Simulation summary

PBEsol gives NbCo6Cu5 (Cmmm) a cell volume per atom of 11 A^3/atom.

AM05 gives HfZn7 (Fm-3m) a cell volume per atom of 15 A^3/atom.